DFT results

Crystal & Symmetry & Case & measured & Functional & Result \\
\hline
epsilon-FeO$_{2}$H & Pmn2$_{1}$ & transition: Néel & FeO2H (β, I4/m): Curie-Weiss temperature = -640 K & r2SCAN+U fit to orders & Curie-Weiss temperature from energy mapping -860 K; magnon bandwidth W from a fit to the energies of magnetic configurations 75 meV; magnon velocity v$_{m}$ by energy-mapping analysis 24.6 km s⁻¹ \\
tetragonal Sn$_{4}$Ni$_{5}$CoTi$_{4}$ & I$\bar{4}$2m & - & - & PBEsol & theoretical density 7.98 g/cm3; density of states at the Fermi energy 0.47 per eV per atom \\
Cs2MnF4 & I4/mmm & - & - & r2SCAN+U & ΔH$_{f}$ -3.0 eV atom⁻¹ \\
tetragonal TaKF$_{6}$ & P4$_{2}$/mcm & - & - & r²SCAN & V/N 17 Å3/atom \\
monoclinic SiIBr$_{2}$ & C2/m & - & - & r2SCAN+D4 & total magnetic moment per atom 0.0 μB per atom \\
triclinic W$_{2}$ScCuO$_{8}$ & P1 & - & - & r²SCAN & total magnetic moment per atom 0.0 μB per atom \\
rhombohedral CrGaF$_{6}$ & R$\bar{3}$ & - & - & r2SCAN+U & calculated E$_{g}$ 3.6 eV \\
orthorhombic MnLa$_{2}$As$_{2}$S & Pmmn & - & - & r²SCAN & ΔH$_{f}$ -1.6 eV atom⁻¹ \\
hexagonal HfMgO$_{2}$ & P6$_{3}$/mmc & - & - & r²SCAN & shear elastic modulus 148 GPa; modulus of elasticity 355 GPa \\
tetragonal Mn$_{2}$YSi$_{2}$ & I4/mmm & - & - & r²SCAN & calculated E$_{g}$ 0.0 eV \\
triclinic Bi$_{3}$O$_{4}$HF$_{2}$ & P1 & no spin & - & r²SCAN & theoretical density 7.25 g/cm3; cohesive energy of the solid 3.82 eV atom⁻¹ \\
cubic MgK$_{4}$Te$_{3}$O$_{12}$ & Im$\bar{3}$m & - & - & r²SCAN & theoretical density 5.01 g/cm3; decomposition energy ΔE$_{d}$ (compound minus competing phases) 47 meV atom⁻¹; cohesive energy of the solid 3.87 eV atom⁻¹ \\